{"formula": "Au₂NiIn", "sg": "I4/mmm", "xc": "DFT-PBEsol", "density [g/cm³]": 14.63, "mean distance to the nearest neighbour [Å]": 2.824, "lattice constant a [Å]": 4.039, "lattice constant c [Å]": 7.893, "mean distance from the Ni site to its 12 nearest neighbours [Å]": 2.834}